Simulation summary

| formula | space group | system | theory | remark | result |
|---|---|---|---|---|---|
| W3ReS7Se | P3m1 | Te substituting for S (site 7 of 7), 1 in 21 | rev-vdW-DF2 | - | density of states within about 0.4 eV of the Fermi energy 0.220 states/eV per atom |
| Lu2Hf4C3N3 | P2/m, No. 10 | - | GGA-PBEsol | - | density of states within about 0.4 eV of the Fermi energy 0.161 states/eV per atom |
| orthorhombic Co2Si(110) slab | - | 8.8-Å-thick slab | r²SCAN | - | density of states within about 0.2 eV of the Fermi energy 0.552 states/eV per atom; spin polarisation of the electronic states near the Fermi level -22.67 %; largest single-site spin moment (m_max) 1.581 Bohr magnetons |
| MnNb2S6 | C2/m, No. 12 | - | rVV10 | not the ground state | V/N 20 Å^3/atom |
| beta-V2O5 | P21/m, No. 11 | silver replacing vanadium (4-fold site), sublattice concentration 1/8 | r2SCAN+D3(BJ) | - | cell length a 6.325 angstrom; b 3.465 angstrom; unit-cell edge length c 7.904 angstrom; ⟨dNN⟩ (dopant site, 4-fold coordination) 2.007 angstrom; per-atom volume change ΔV/V0 10.27 % |
| Ti2GeO6 | C2/c | (001) surface, 10.1 Å film | LDA | - | valence band maximum below the vacuum level 7.6 eV |
| Sn2Si5C | Cm, No. 8 | - | GGA-PBEsol | - | ΔHf 0.2 eV atom⁻¹ |
| K5AuBi2 | R-3m | Rb substituting for K (next to 6 Bi and 8 K), 1 in 20 | HSE06 | - | ΔE_sub 0.0 eV |
| VMo | Fd-3m, No. 227 | neutral molybdenum vacancy, 32-atom cell, V-rich growth conditions | r²SCAN | - | E_form 3.6 eV |
| ordered Cd0.5Hg0.5Te | P21/c, No. 14 | isolated sheet, N = 2 layers | rVV10 | - | valence band maximum below the vacuum level 5.4 eV |
| CaNi2Cu4 | I4/mmm, No. 139 | gold replacing nickel, sublattice concentration 1/8 | AM05 | - | density of states within about 0.4 eV of the Fermi energy 0.592 states/eV per atom |
| CrAsTe | P213, No. 198 | neutral arsenic on the chromium site, 24 atoms per supercell | r²SCAN | - | average outward breathing displacement of the defect's nearest neighbours 0.111 angstrom; maximum host-atom displacement 0.123 angstrom |
| Ta2NbW5(100) slab | I4/mmm, No. 139 | 6.8-Å-thick slab | GGA-PBEsol | - | surface formation energy 3.4 J/m² |
| Ni2CuIn(100) slab | I-4m2, No. 119 | 3.7-Å-thick slab | GGA-PBEsol | - | surface formation energy 1.6 J/m² |
| Mg3Au2In | P4/mmm | - | r²SCAN | doubtful | density of states within about 0.2 eV of the Fermi energy 0.303 states/eV per atom |
| La3Ag3Zn8 | C2/m, No. 12 | - | HSE06 | - | density of states within about 0.4 eV of the Fermi energy 0.461 states/eV per atom |